Calculated properties

crystal & case & theory & remark & isotropic part of the 29Si hyperfine tensor at the atom with the largest spin, charge state +1 [MHz] \\
\hline
V_O near the SiO₂/Si(001) interface, model 3 & 2-coordinated site (all Si) in amorphous SiO₂, 2.7 Å away from interface 1 & HSE06 & one site in one model; this method missed its lab check & -754.9 \\